Computed values

Within DFT (r2SCAN), a neutral Nb interstitial in AlNbCN in P3m1 (36-atom cell) is found to have an average DOS within approximately ±0.4 eV of the Fermi level of 0.241 states/eV per atom.
A neutral Zr monovacancy in Cu1 Ir2 Zr1 in P4/mmm (32-atom cell) was studied in r2SCAN+SOC, where its average DOS within approximately ±0.4 eV of the Fermi level equals 0.777 states/eV per atom.
A neutral vanadium monovacancy (site 2 of 2) in Au1 C2 Cu1 V4 in P$\bar{6}$m2 (32-atom cell) was studied in HISS, where its average DOS within approximately ±0.4 eV of the Fermi level equals 0.459 states/eV per atom.
Within DFT (r2SCAN), a neutral Si vacancy (next to 2 Ge, 3 Ti and 4 Zr) in ZrTiSiGe in Pm (32-atom cell) is found to have an average DOS within approximately ±0.4 eV of the Fermi level of 0.509 states/eV per atom.